Calculated properties

crystal; system; theory; remark; result
methylated amorphous SiO2 with 2.8 Si-CH3/nm² and 1.4 OH/nm² (model of SiOCH); "reaction O-H* + Ru(tmm)(CO)3 → O-Ru(CO)3(tmm·H)* (Ru(tmm)(CO)3 = tricarbonyl(trimethylenemethane)ruthenium) at a full inhibitor layer of butylphosphonic acid (bound by BuPO3H2 + OH* → PC4H10O3* + H2O; 0.7 per nm²), in-plane cell area 1.45 nm², pressure of the gas 10 Pa"; transition-state theory on r2SCAN+rVV10; "not checked against measurements; one patch of a glass that a learned potential made; the product can fall back, so it assumes a further step that takes 1 s; the slab may have a lower form; with estimated vibrations"; "log₁₀ of the net reaction rate per surface site (s⁻¹) at 150 °C, side reactions ignored -13.4; log₁₀ of the net reaction rate per surface site (s⁻¹) at 250 °C, side reactions ignored -13.5; log₁₀ of the net reaction rate per surface site (s⁻¹) at 350 °C, side reactions ignored -13.5"
clean ruthenium (0001) surface; "reaction [C5H6O2]H* + Ru(dmpd)2 → [C5H6O2]Ru(dmpd)* + Hdmpd (Ru(dmpd)2 = bis(2,4-dimethylpentadienyl)ruthenium) at a full inhibitor layer of acetylacetone (enol) (bound by Hacac → C5H7O2* + ½ H2; 2.5 per nm²), less one molecule per cell,, in-plane cell area 1.57 nm², pressure of the gas 10 Pa"; transition-state theory on r2SCAN+rVV10; "not checked against measurements; from a constrained structure, not a true saddle; with estimated vibrations"; "log₁₀ of the net reaction rate per surface site (s⁻¹) at 150 °C, side reactions ignored -7.5; log₁₀ of the net reaction rate per surface site (s⁻¹) at 250 °C, side reactions ignored -6.6; log₁₀ of the net reaction rate per surface site (s⁻¹) at 350 °C, side reactions ignored -5.9"
clean tungsten (110) surface; "reaction Mo(CO)6 → Mo(CO)6* (between the inhibitors) at a full inhibitor layer of ethanol (bound by EtOH → C2H5O* + ½ H2; 6.7 per nm²), in-plane cell area 1.48 nm², pressure of the gas 10 Pa"; transition-state theory on r2SCAN+rVV10; "not checked against measurements; from a constrained structure, not a true saddle; the inhibitors move aside, over an unknown barrier; the top may be a constrained point on the way into the layer; with estimated vibrations"; "log₁₀ of the net reaction rate per surface site (s⁻¹) at 150 °C, side reactions ignored -27.4; log₁₀ of the net reaction rate per surface site (s⁻¹) at 250 °C, side reactions ignored -22.6; log₁₀ of the net reaction rate per surface site (s⁻¹) at 350 °C, side reactions ignored -19.3"
amorphous HfO2 film surface with an areal OH density of 6.7/nm²; "reaction PhCOOH → C7H5O2* + H* (by O-H scission; PhCOOH = benzoic acid), in-plane cell area 1.19 nm², pressure of the gas 10 Pa"; transition-state theory on rev-vdW-DF2//r2SCAN+rVV10; "this method missed its lab check on sticking probabilities; no saddle was found; one patch of a glass that a learned potential made; other bonds change too; the product can fall back, so it assumes a further step that takes 1 s"; "log₁₀ of the net reaction rate per surface site (s⁻¹) at 150 °C, side reactions ignored -1.0; log₁₀ of the net reaction rate per surface site (s⁻¹) at 250 °C, side reactions ignored -1.6; log₁₀ of the net reaction rate per surface site (s⁻¹) at 350 °C, side reactions ignored -3.6; log₁₀ of the net reaction rate per surface site (s⁻¹) at 450 °C, side reactions ignored -5.1"
amorphous Al2O3 film surface with an areal OH density of 7.2/nm²; "reaction [C2H5S]* + MoO2Cl2 → Cl* + [C2H5S]MoO2Cl at a full inhibitor layer of ethanethiol (bound by EtSH + OH* → C2H5S* + H2O; 4.5 per nm²), less one molecule per cell,, in-plane cell area 1.11 nm², pressure of the gas 10 Pa"; transition-state theory on HSE06-D3(BJ)//r2SCAN+rVV10; "not checked against measurements; one patch of a glass that a learned potential made; the slab has a lower form; with estimated vibrations"; "log₁₀ of the net reaction rate per surface site (s⁻¹) at 250 °C, side reactions ignored 3.7; log₁₀ of the net reaction rate per surface site (s⁻¹) at 400 °C, side reactions ignored 2.6; log₁₀ of the net reaction rate per surface site (s⁻¹) at 550 °C, side reactions ignored 1.8"
amorphous Ta2O5 film surface with an areal OH density of 4.7/nm²; reaction OH* + Hacac → acac* + H2O (Hacac = acetylacetone (enol)), in-plane cell area 1.27 nm², pressure of the gas 10 Pa; transition-state theory on optB88-vdW//r2SCAN+rVV10; "r2SCAN+rVV10 missed its lab check on sticking probabilities; one patch of a glass that a learned potential made; the slab has a lower form"; "log₁₀ of the net reaction rate per surface site (s⁻¹) at 150 °C, side reactions ignored 4.4; log₁₀ of the net reaction rate per surface site (s⁻¹) at 250 °C, side reactions ignored 4.4; log₁₀ of the net reaction rate per surface site (s⁻¹) at 350 °C, side reactions ignored 4.3; log₁₀ of the net reaction rate per surface site (s⁻¹) at 450 °C, side reactions ignored 4.3"
amorphous Si3N4 with 4.3 NH2 and 4.3 NH per 100 Å² of surface; "reaction [C2H3O2]* + WF6 → F* + [C2H3O2]WF5 at a full inhibitor layer of acetic acid (bound by AcOH + NH2* → C2H3O2* + NH3; 4.3 per nm²), less one molecule per cell,, in-plane cell area 1.16 nm², pressure of the gas 10 Pa"; transition-state theory on r2SCAN+rVV10; "not checked against measurements; a higher saddle may lie on the way; an unconfirmed saddle; its edge-sharing tetrahedra may be unusually reactive; one patch of a glass that a learned potential made; the by-product is still bonded; the slab has a lower form; with estimated vibrations"; "log₁₀ of the net reaction rate per surface site (s⁻¹) at 250 °C, side reactions ignored -8.6; log₁₀ of the net reaction rate per surface site (s⁻¹) at 400 °C, side reactions ignored -6.7; log₁₀ of the net reaction rate per surface site (s⁻¹) at 550 °C, side reactions ignored -5.5"
bare Mo(110); reaction Ta(NtBu)(NMe2)3 → Ta(NtBu)(NMe2)2* + NMe2* (Ta(NtBu)(NMe2)3 = (tert-butylimido)tris(dimethylamido)tantalum), 1.12 nm² cell, gas at 10 Pa; transition-state theory on r2SCAN+rVV10; "this method missed its lab check on sticking probabilities; the product can fall back, so it assumes a further step that takes 1 s"; "log₁₀ of the net reaction rate per surface site (s⁻¹) at 150 °C, side reactions ignored 4.1; log₁₀ of the net reaction rate per surface site (s⁻¹) at 250 °C, side reactions ignored 4.0; log₁₀ of the net reaction rate per surface site (s⁻¹) at 350 °C, side reactions ignored 3.7; log₁₀ of the net reaction rate per surface site (s⁻¹) at 450 °C, side reactions ignored 3.5"
amorphous TiO2 with 4.1 OH per nm²; "reaction [C4H9S]* + MoO2Cl2 → Cl* + [C4H9S]MoO2Cl at a full inhibitor layer of butanethiol (bound by BuSH + OH* → C4H9S* + H2O; 2.7 per nm²), 1.46 nm² cell, gas at 10 Pa"; transition-state theory on ωB97M-V//r2SCAN+rVV10; "not checked against measurements; in the adsorbed product the ligand only bridges to the surface; no saddle was found; one patch of a glass that a learned potential made; the products lie above the transition state; with estimated vibrations"; "log₁₀ of the net reaction rate per surface site (s⁻¹) at 250 °C, side reactions ignored 3.3; log₁₀ of the net reaction rate per surface site (s⁻¹) at 400 °C, side reactions ignored 3.7; log₁₀ of the net reaction rate per surface site (s⁻¹) at 550 °C, side reactions ignored 3.9"
Cu(100), with half a layer of Cl in fourfold hollows (c(2×2)); "reaction SiMe3(NMe2) → C5H14NSi* + H* (by C-H scission, on the surface's metal atoms; SiMe3(NMe2) = (dimethylamino)trimethylsilane), in-plane cell area 1.01 nm², pressure of the gas 10 Pa"; transition-state theory on optB88-vdW//r2SCAN+rVV10; "r2SCAN+rVV10 missed its lab check on sticking probabilities; assumes that the H is carried off"; "log₁₀ of the net reaction rate per surface site (s⁻¹) at 150 °C, side reactions ignored -10.2; log₁₀ of the net reaction rate per surface site (s⁻¹) at 250 °C, side reactions ignored -8.5; log₁₀ of the net reaction rate per surface site (s⁻¹) at 350 °C, side reactions ignored -7.4; log₁₀ of the net reaction rate per surface site (s⁻¹) at 450 °C, side reactions ignored -6.5"
TiN(100) (clean surface); "reaction nPrCOOH → C4H7O2* + H* (by O-H scission, with the H going to the surface's N; nPrCOOH = butanoic acid), in-plane cell area 1.16 nm², pressure of the gas 10 Pa"; transition-state theory on r2SCAN+rVV10; "this method missed its lab check on sticking probabilities; the product can fall back, so it assumes a further step that takes 1 s; the saddle may be that of another motion"; "log₁₀ of the net reaction rate per surface site (s⁻¹) at 150 °C, side reactions ignored 4.4; log₁₀ of the net reaction rate per surface site (s⁻¹) at 250 °C, side reactions ignored 4.0; log₁₀ of the net reaction rate per surface site (s⁻¹) at 350 °C, side reactions ignored 1.4; log₁₀ of the net reaction rate per surface site (s⁻¹) at 450 °C, side reactions ignored -0.7"